LaZrCu (001) surface (Cmcm, #63), 9.9-Å-thick slab; vdW-DF (remark: doubtful: it includes the strain energy of another functional's geometry); surface energy: 1.22 J/m2
L11 PtCu, Pb$_{Pt}$, substitution level 1/16; r2SCAN meta-GGA; density of states within about 0.4 eV of the Fermi level: 0.469 states/eV per atom
ZnSiAs2 (Ama2); DFT (PBEsol); formation energy: -0.11 eV/atom [experiment: ZnSiAs2 (I-42d): formation enthalpy -92.9 kJ/mol]
kesterite Cu2ZnGeS4 (I-4), Pt substituting for Ge, 1 in 4; MACE-MPA-0 (machine-learned potential); substitution energy: 1.41 eV
YSeF (P-6m2), Zr substituting for Y, 1 in 8; r2SCAN meta-GGA (remark: doubtful); net spin moment of the cell: 0.926 μB
chalcopyrite CuInS$_2$, Hf$_{Cu}$, substitution level 1/8; WC (remark: doubtful: the moment doesn't fit the electron count, so bands are partly filled on this k-mesh); net spin moment of the cell: 0.779 μB; largest spin moment on one atom: 0.316 μB
Y$_3$PSb$_2$ (I4/mmm, #139); MS-B86bl; density of states within about 0.2 eV of the Fermi level: 0.119 states/eV per atom
orthorhombic LaS$_2$, Sb$_{S}$ (site 2 of 3), substitution level 1/32; DFT (PBEsol); calculated gap between filled and empty levels: 0.000 eV
Ag7Cu (P4/mmm), (110) surface, 4.0 Å film; HSE06 hybrid DFT; density of states within about 0.2 eV of the Fermi level: 0.233 states/eV per atom
HfPdSn (P6$_3$mc, #186); DFT (PBEsol); density of states within about 0.4 eV of the Fermi level: 0.261 states/eV per atom
LaVO$_4$ (P2$_1$/c, #14), In$_{V}$, substitution level 1/4; DFT (PBEsol); calculated gap between filled and empty levels: 0.384 eV
Ga$_2$SSe$_2$ (I4$_1$md, #109), Vac$_{Se}^{0}$, 30-atom cell, chemical potentials of the pure elements; AM05 (remark: doubtful: it includes the strain energy of another functional's geometry); formation energy: 1.98 eV
InGeTe$_3$ (010) surface (P2$_1$/m, #11), 8.5-Å-thick slab; r2SCAN meta-GGA; mean distance to the nearest neighbour: 2.716 Å; distance between the film's outermost nuclei: 7.186 Å; shortest distance between two atoms: 2.628 Å
CdGa$_2$SiO$_6$ (P-3m1, #164), Vac$_{Ga}^{0}$, 40-atom cell, chemical potentials of the pure elements; r2SCAN meta-GGA; formation energy: 8.58 eV
Ti$_6$Ta$_2$Mo (P-3, #147); SevenNet-l3i5 (machine-learned potential) (remark: doubtful); volume: 17.1 Å³/atom
Si$_2$Ge (P4$_3$2$_1$2, #96); Tersoff (force field); bulk modulus: 37 GPa